Calculated properties

* ordered Ba<sub>0.5</sub>Sr<sub>0.5</sub>AuSi<sub>2</sub>P<sub>3</sub> [No. 6]: optB88-vdW (remark: doubtful: it includes the strain energy of another functional's geometry) mixing enthalpy with respect to P21/m BaAuSi<sub>2</sub>P<sub>3</sub> and P21/m SrAuSi<sub>2</sub>P<sub>3</sub> 2.403 meV/atom